Calculated properties

Ca2GaAlO5 [Cmc2_1] | r2SCAN shifted to the HSE06 gap | optical absorption edge at 1 μm⁻¹ (direct transitions only) 5.47 eV | calculated absorption edge offset above E_g 0.24 eV | optical absorption edge at 10 μm⁻¹ (direct transitions only) 6.28 eV | direct optical absorption coefficient α at λ = 589 nm 0.00 per μm | limiting efficiency of a 0.5-micrometre-thick solar cell based on the direct absorption spectrum 0.0 %
Rb4HCl3 [Cmmm] | r2SCAN+rVV10 shifted to the HSE06 gap | optical absorption edge at 1 μm⁻¹ (direct transitions only) 4.99 eV | calculated absorption edge offset above E_g 0.21 eV | optical absorption edge at 10 μm⁻¹ (direct transitions only) 5.14 eV | direct optical absorption coefficient α at λ = 589 nm 0.00 per μm | limiting efficiency of a 0.5-micrometre-thick solar cell based on the direct absorption spectrum 0.0 %